Simulation summary

With HSE06, we obtain for a (100) film of Ni-Au-Zn compound Ni2AuZn (about 8 Å thick (on the ordered crystal's own axes), with Ag for the outermost Au) a computed E_gap of 0.00 eV.

With LDA+U, we obtain for francium manganese bromide (FrMnBr3) (P6_3/mmc) (remark: not the ground state) a volume of 30.6 Å³/atom.